Calculated properties

An F atom (bonded to C, and to Hf of the surface) of intact adsorbed hexafluorobutadiene on monoclinic HfO2(-111) hydroxylated to 2.3 bridged and 2.3 terminal OH groups/nm² (surface coverage 0.76 nm⁻²) was studied in r2SCAN+rVV10 (remark: a bond of the surface opens), where its fluorine–carbon bond length equals 1.34 Å, its adsorbate–substrate bond distance d(F–Hf) equals 2.52 Å and its vertical distance above the highest heavy atom of the adsorbate-free surface equals 0.6 Å. Within DFT-LDA, B-Gd co-doped wurtzite AlN with 12.5% B and 12.5% Gd on the cation sites (zero stress, one Al36B6Gd6N48 special quasirandom structure (SQS)) (remark: the same calculation in r2SCAN+rVV10 missed its lab check) is found to have a squared thickness-mode coupling factor k_t² of 8.0 %. Ti substituting for Nb at the (112) coherent twin boundary in Nb (Im-3m, cubic) (after a lateral shift from the ideal structure) was studied in PBEsol on r2SCAN geometries (remark: not checked against measurements), where its ΔE_seg (site adjacent to the fault plane, nearest position, negative = segregation favored) equals -0.117 eV. Si substituting for W at the (110) stacking fault in tungsten silicide WSi2 (I4/mmm, tetragonal) (fault vector 1/4[1-11]) was studied in r²SCAN, where its Bader charge on Si at the site closest to the fault plane equals 0.03 e, its nearest-neighbour distance of Si at the site closest to the fault plane equals 2.442 Å, its net atomic charge of Si from Bader analysis, far from the fault equals 0.12 e, its Si nearest-neighbour distance far from the fault plane equals 2.602 Å and its relaxation volume far from the fault equals 2.6 Å³. TiB (Pnma) (averaged over orientations, single crystal with fully diffuse surfaces) was studied in RPBE + a Boltzmann size-effect model (remark: not checked against measurements; its bulk resistivity comes from a calculation that missed its lab check), where its ρ(295 K) of a square wire, w = h = 5 nm equals 47.4 μΩ cm, its ρ(295 K) of a square wire, w = h = 10 nm equals 33.3 μΩ cm, its ρ(295 K) of a square wire, w = h = 20 nm equals 26.4 μΩ cm and its ρ(295 K) of a square wire, w = h = 50 nm equals 22.5 μΩ cm. transfer of the (CH3)3CN ligand from adsorbed Mo((CH3)3CN) to the Mo(110) surface, giving Mo* and (CH3)3CN* was studied in harmonic transition-state theory on r2SCAN+rVV10//rev-vdW-DF2 (remark: the same calculation in rev-vdW-DF2 missed its lab check on barriers; the saddle has no imaginary mode on a rigid slab; the barrier may be far too high, as the path may not begin at the reactant's lowest pose), where its 300 °C reverse rate constant per site at unit coverages, log10(k/s⁻¹) equals 6.4. Within DD-RSH-CAM, the point defect Fe_{i} in aluminum antimonide AlSb (remark: a lower state may be missing; this method missed its lab check) is found to have a highest stable defect charge state of 2 e and a lowest stable charge state q of 0.00 e. A metal with a share of the trapped electrons at interstitial H (charge -1; with two electrons trapped on metals) in non-crystalline In–Ga–Zn oxide with [In]:[Ga]:[Zn] = 5:1:3 was studied in HSE06 on r2SCAN geometries (remark: such values missed their lab check, which had only other elements; a learned potential made the glass; most sites may ionize in a larger cell; some sites aren't minima in HSE06; most sites include a lasting rearrangement of the glass; most sites are probably less stable than at charge +1), where its unsigned ¹¹⁵In QCC (C_Q), avg. of the 5 sites with In–O CN of 5 equals 222 MHz. gaseous Rh(C6H4F3)(PMe3)(C2H4) (C6H4F3 has SMILES FC(F)(F)[c-]1cccc1) (from the crystal with space group Pbca, 8 formula units per primitive cell) was studied in rev-vdW-DF2, where its permanent dipole moment equals 3.68 D, its mean Rh-C bond length equals 2.226 Å and its mean Rh-P bond length equals 2.219 Å. Within HSE06-D3(BJ)//r2SCAN+rVV10 with a ωB97M-V cluster correction, the etch step (*O)3SiF + CH2F2(g) → (*O)2SiF2 + *OCH2F (CH2F2 breaking the Si-O back bond) on a-SiO2 with 4.1 surface OH sites per nm² (reacting Si: initial d(Si-F) = 1.58 Å, d(Si-O) = 1.60, 1.61, 1.63 Å, 1.63 Å bond broken, 1.45 nm² supercell) (remark: r2SCAN+rVV10 missed its lab check on barriers; a lower path may exist; one patch of a glass that a learned potential made; one site of one small amorphous model; the reference surface relaxed to a lower form; the surface is metastable, as it has a lower form) is found to have an E(TS) − E(adsorbed reactants) of 2.71 eV, a transition-state energy relative to the separated reactants of 2.35 eV, a back-reaction barrier of 3.64 eV and an overall activation barrier ΔE‡ (largest uphill difference between any state and a subsequent one) of 2.71 eV. Within DFT-LDA, polar orthorhombic (Pca21) HfO2 with Te on 12.5% of the cation sites (stress-free, one quasi-random Hf28Te4O64 cell, uniform polarization reversal through the tetragonal structure) (remark: not checked against measurements; the tetragonal structure is distorted) is found to have a polarization switching barrier of 110.0 meV per formula unit, an energy difference between the reversed and initial states at fixed dopant positions of 1.2 meV per formula unit and a P_s along c (ΔP/2) of 47.2 μC cm⁻². Within HSE06 (partly with r2SCAN force constants) + T-matrix and Boltzmann transport, the point defect Zr_{Mg} in magnesium oxide MgO (charge state +2, free-carrier scattering neglected, defect concentration 1 × 10²⁰ cm⁻³, T = 300 K, RTA) (remark: the same calculation in r2SCAN missed its lab check on dopants that give free carriers; the defect's scattering is probably a little low) is found to have a frequency at which the cumulative κ_L reaches 50% of its total of 5.7 THz and a mean free path below which phonons carry 50% of the heat of 29 nm. the gas-phase dissociation RuBr2(CO) → RuBr2 + CO was studied in PBE0-D3(BJ)//ωB97X-D3(BJ) (remark: not checked against measurements), where its bond dissociation energy (BDE) at 0 K equals 1.54 eV. Within r2SCAN+rVV10, initially bare Al(111), after adsorbing 29.0 O per nm² (0.83 nm² cell) (remark: a rebuilt layer, which a real surface needn't reach; from a provisional projection) is found to have a ⟨ICOHP⟩ of intact Al–Al back bonds, before modification, surface Al sites taking up 1 added O of -1.90 eV and a post-modification mean ICOHP of surviving Al-Al back bonds at surface Al bonded to 1 added O of -2.09 eV. I atom transfer from adsorbed AlH(CH3)I to the Al-terminated Al3Ta(110) surface, leaving AlH(CH3)* was studied in optB88-vdW//rev-vdW-DF2 (remark: this method puts whole depositions too far uphill), where its ΔE_rxn (species adsorbed separately) equals 0.31 eV. Within transition-state theory on HSE06-D3(BJ)//r2SCAN+rVV10, the reaction [C4H9S]* + HfCl4 → Cl* + [C4H9S]HfCl3 at a full inhibitor layer of butanethiol (bound by BuSH + OH* → C4H9S* + H2O; 5.6 per nm²) on Cu native-oxide surrogate, Cu2O(100) with 5.6 bridging OH per square nanometer (1.43 nm² supercell, gas pressure 10 Pa) (remark: not checked against measurements; from a constrained structure, not a true saddle; with estimated vibrations) is found to have an Arrhenius parameter E_a for the rate constant from the adsorbed state at 250 °C of 3.64 eV, a log10[k(250 °C)/s⁻¹] for the adsorbed precursor state reacting of -22.6 and a log10 of the reactive sticking coefficient at 250 °C of -36.4.